CaHfN2 in R-3m by derived from a search for surface states (r2SCAN) → bulk bandgap retention at the surface with a semilocal functional 94 %
Ag2SnSe3 in Cmc21 by r2SCAN meta-GGA → ε∞ (r2SCAN) 10.87